Calculated properties

## α-cristobalite SiO2(101) with 4.9 single silanols per nm², band of the antisymmetric C-H stretch of CH3 bonded to O (6 modes per cell) at the reacting site after the step Hf-O-H* + Ti(OMe)4 → Hf-O-Ti(OMe)3* + MeOH (earlier: HfCl4 binds at O-H and loses Cl as HCl, then H2O replaces the grafted group's Cl with OH, releasing HCl (three times)), 1.6 nm² cell
r²SCAN+rVV10 results
remark: such values missed their lab check in r2SCAN+rVV10; the product may have lower forms
intensity-weighted mean harmonic frequency: 3080 cm^-1
anharmonic vibrational frequency in the Morse approximation: 2947 cm^-1
harmonic frequency ω of the deuterated analog (D for H): 2285 cm^-1

## monoclinic hafnium(IV) oxide, Lu–Ta defect pair (LuHf–TaHf), charge +1, spin 1/2, about C1 symmetry, nucleus: Ta with 7 O at 1.91 to 2.21 Å, part of the defect, 3.71 Å from the atom with the most spin
r²SCAN on HSE06 geometries results
Voronoi spin population of the atom: -0.002 electrons

## amorphous Ga-Zn oxide (Ga:Zn = 1:1), O atom (neighbours Ga at 1.81 Å (which has 4 O), Ga at 1.84 Å (4 O), Zn at 2.16 Å (4 O)), defect-free, quenched sample 1, 1 eV broadening, energy scale calibrated to ZnO's measured peak
r²SCAN with a full core hole results
remark: such values missed their lab check; a learned potential made the glass
E_onset (O K-edge, σ = 0.25 Mb): 532.19 eV
O K-edge XAS centroid (528–548 eV): 538.65 eV
1st peak energy in O K-XANES (of 4 peaks): 534.8 eV
O K-edge photoabsorption peak location (no. 2 of 4): 537.1 eV
O K-edge absorption peak energy (3rd of 4 peaks): 544.7 eV
O K-edge XAS peak position (4th of 4 peaks): 547.1 eV

## ordered Hf₀.₅Zr₀.₅O₂ (space group Pc, No. 7), Rh-on-Hf substitution (RhHf), polar orthorhombic phase, Hf and Zr in alternate (001) planes, charge -2, spin 1/2, about C1 symmetry, nucleus: O with 2 Zr at 2.14 to 2.22 Å, 1 Rh at 2.15 Å and 1 Hf at 2.22 Å, 2.15 Å from the atom with the most spin
r²SCAN on HSE06 geometries results
e²qQ/h for ¹⁷O: -1.86 MHz
Voronoi spin population of the atom: 0.003 electrons

## interstitial In near the interface of amorphous HfO2 on amorphous InGaZn4O7, 2.7 Å into the amorphous HfO2 from interface 1, bonded to 5 O at charge +3, bonded to 2 Hf + 3 O at charge +1
HSE results
remark: one site in one model; one charge is only metastable; not converged with the cell's size; this method missed its lab check
ε(+3/+2) − E_VBM, a-InGaZn₄O₇: 4.66 eV
separation between the amorphous InGaZn₄O₇ conduction-band edge and the +3/+2 trap level, EC − Et: -2.19 eV
ε(+3/+2) − E_VBM, a-HfO₂: 4.45 eV
separation between the amorphous HfO₂ conduction-band edge and the +3/+2 trap level, EC − Et: 1.11 eV
ε(+3/+1) − E_VBM, a-InGaZn₄O₇: 3.64 eV
separation between the amorphous InGaZn₄O₇ conduction-band edge and the +3/+1 trap level, EC − Et: -1.16 eV

## Na₁/h-BN monolayer (single adatom)
transition-state theory on rev-vdW-DF2 results
remark: the same calculation in r2SCAN+rVV10 missed its lab check on barriers; a barrier under about 0.01 eV isn't resolved; the prefactor is assumed, and may be tenfold off; only a scale, as the barrier is under 3 kT
hopping rate per path in the easiest direction at 25 °C: 5.7e+12 s⁻¹
hopping rate per path in the easiest direction at 100 °C: 7.3e+12 s⁻¹
hopping rate per path in the easiest direction at 250 °C: 1e+13 s⁻¹
hopping rate per path in the easiest direction at 400 °C: 1.4e+13 s⁻¹

## 4H-SiC (space group P63mc), Mg on Si's site next to interstitial O, 4H polytype, charge +1, spin 1/2, on the quasi-cubic site of Si, about C1 symmetry
HSE results
net spin magnetization summed over all C sites: 0.91 electrons
net spin magnetization summed over all Mg sites: 0.06 electrons
net spin magnetization summed over all O sites: 0.00 electrons
net spin magnetization summed over all Si sites: 0.03 electrons

## wurtzite ZnO with 25% Cd on the cation sublattice, (0001) film at +3% biaxial strain, one quasi-random Zn36Cd12O48 cell, uniform polarization reversal through the layered hexagonal structure
r²SCAN results
remark: not checked against measurements
polarization switching barrier: 104.2 meV per formula unit
reaction energy of polarization switching, E_final − E_initial, without dopant rearrangement: 0.7 meV per formula unit
ferroelectric polarization Ps along c, half of the total reversal 2P_s: 64.7 μC cm⁻²